| compound | symmetry | functional | remark | mixing energy relative to AuSn and NiSn in the P63/mmc structure [meV atom⁻¹] |
|---|---|---|---|---|
| NiAu5Sn6 | R-3 | r2SCAN | doubtful | 11.64 |